Simulation summary

Ca2ZnSe2S (Cmc21) | HSE06 | calculated minimum direct band gap: 3.15 eV | mass per unit volume: 3.77 g/cc | decomposition energy ΔEd (compound minus competing phases): 117 meV/atom
YBi12O20 (I23) | r2SCAN | variation of reflectance R with polarisation at 633 nm: 0 points | ⟨ε2^inter⟩ (λ = 800–2500 nm): 0.9 | average C_abs/V of a small sphere in water (λ = 700–1350 nm): 1.5 μm² per μm³ | average C_abs/V of a small sphere in water (λ = 400–700 nm): 0.9 μm² per μm³